With r²SCAN+U, we obtain for perovskite NiYbO$_{3}$ (P2$_{1}$/c) a net spin moment of 0.00 Bohr magnetons per atom.
Calculations on HgCuCsS$_{2}$ (P2/c) with r²SCAN+rVV10 shifted to the HSE06 gap yield an energy at which direct absorption first reaches 1 per micrometre of 3.05 eV, a calculated absorption onset relative to the band gap of 0.45 eV, an energy at which direct absorption first reaches 10 per micrometre of 3.27 eV, a 589 nm absorption coefficient due to k-conserving transitions of 0.00 per μm and a limiting efficiency of a 0.5-micrometre-thick solar cell based on the direct absorption spectrum of 3.4 %.